Calculated properties

r2SCAN+rVV10 run on CoCp(CO)2 adsorbed on amorphous Al2O3 with 7.2 F per nm², coverage 0.90 per nm², intact (remark: not checked against measurements; one small patch, and a learned potential made the glass; the surface is metastable, as it has a lower form; a bond of the surface opens) finished: adsorption energy (negative if bound) = -1.30 eV
optB88-vdW//rev-vdW-DF2 run on HN(CH3)2 adsorbed on the N/Ti termination of TiN(100) (remark: the same calculation in rev-vdW-DF2 missed its lab check) finished: adsorption energy (negative if bound) = -1.12 eV, formation energy (against CH4(g), NH3(g) and H2(g)) = 0.76 eV